DFT results

Compound & Space group & Case & Functional & Remark & Result \\
\hline
gas-phase dissociation SiCl3(NMe2)⁺ → SiCl3 + NMe2⁺ (rearranged) & - & - & ωB97M-V//ωB97X-D3(BJ) & not checked against measurements & ΔE$_{diss}$(0 K) 1.41 eV \\
lone Ni adatom on 1.5% biaxially compressed Cu(110) & - & - & r2SCAN+rVV10 & this method missed its lab check on metal adatoms & ΔE$_{ads}$ from the free atom (negative = exothermic) -3.771 eV \\
amorphous In-Ga-O with In:Ga = 1:5 & - & O atom (neighbours Ga at 1.88 Å (which has 5 O), Ga at 1.96 Å (5 O), In at 2.19 Å (6 O), In at 2.33 Å (6 O)), undefected host, quenched structure no. 4, broadening width 1 eV, energies corrected to reproduce the experimental peak in ZnO & r2SCAN with half a core hole & such values missed their lab check; a learned potential made the glass & X-ray absorption onset E$_{onset}$ at the O K edge (0.25 Mb criterion) 532.76 eV; E$_{centroid}$ (O K-edge XAS, 528–548 eV) 539.25 eV; photon energy of the 1st of 4 absorption maxima at the oxygen K edge 534.4 eV; energy of the 2nd of 4 peaks in the O K-edge XANES 537.1 eV; oxygen K-edge NEXAFS peak position (3rd peak out of 4) 539.2 eV; O K-edge NEXAFS peak position (4th of 4) 541.2 eV \\
single Sn adatom at a close-packed step of Ta(110) & - & - & r2SCAN+rVV10 & this method missed its lab check on barriers; the program warned about an electronic state; the slab's magnetism may be an artefact & upper-terrace diffusion barrier (hopping) 0.245 eV; E$_{hop}$ for descent over the step (from the upper edge) 0.952 eV; step-edge (Ehrlich–Schwoebel) barrier for interlayer hopping, descent saddle minus terrace saddle 0.586 eV; step-edge exchange barrier for downward transport, referenced to the adatom at the upper edge 0.595 eV; Schwoebel barrier for exchange at the step edge (descent saddle less terrace saddle) 0.229 eV \\
reaction AlH(Cp)* → AlH* + (Cp)* on Al/Ru-terminated RuAl(110) & - & - & harmonic transition-state theory on rev-vdW-DF2 & this method missed its lab check on barriers & base-10 logarithm of the per-site reverse rate constant in s⁻¹ at 300 °C and unit coverages 9.1 \\
MgZn7Se8 & F-43m & interstitial H, an ordered alloy & DD-RSH-CAM & a lower state may be missing; this method missed its lab check & maximum stable charge state, q$_{max}$ 1 e; lowest stable defect charge state -1 e \\
H loss from SiH$_{4}$* to give SiH$_{3}$* and H* on the Si-terminated (112) facet of tetragonal-phase MoSi$_{2}$ already carrying 8.1 Cl adatoms per nm² & - & cell cross-section 1.24 nm^2 & harmonic transition-state theory on rev-vdW-DF2 & this method missed its lab check on clean surfaces' barriers; the surface itself rearranges; the layer has a lower arrangement that the search missed; the layer rearranges into a higher form than its reference, and a lower one may exist; may include a further rebuilding of the surface; a lower path, on which other bonds change too, may exist & log10 k$_{f}$(200 °C) in s⁻¹ -1.8; log10 k$_{f}$(300 °C) in s⁻¹ 0.4; log10 k$_{f}$(400 °C) in s⁻¹ 2.0 \\
GaN & - & indium dopant on a gallium site neighboring a tin dopant on a gallium site, charge +1, atom: Sn with 4 N at 2.04 to 2.05 Å, part of the defect & PBEsol ΔSCF on r2SCAN geometries & such values missed their lab check, which had only other elements & Sn 3d XPS chemical shift vs. Sn on the Ga site (q = +1) -0.04 eV \\